{"formula": "Ag4Hg3Sn2Se9", "sg": "P1", "xc": "HSE06 with spin-orbit coupling where it matters, at 300 K", "hole density-of-states effective mass (HSE06) [m0]": 0.87}
{"formula": "BaZnAsF", "sg": "P4/nmm", "xc": "HSE06 with spin-orbit coupling where it matters, at 300 K", "hole density-of-states effective mass (HSE06) [m0]": 1.19}